Computed values

tetragonal Au2FePd2 (I4/mmm, #139) was studied in r²SCAN, where its crystal density equals 14.10 g/cc, its energy above the convex hull of competing phases equals 3 meV atom⁻¹, its E_coh equals 4.05 eV/atom and its density of states at the Fermi energy equals 0.40 per eV per atom.
Within r²SCAN+U, orthorhombic O5SbV (P2_12_12_1, #19) is found to have a crystal density of 3.93 g/cc and an energy above the convex hull of competing phases of -29 meV atom⁻¹.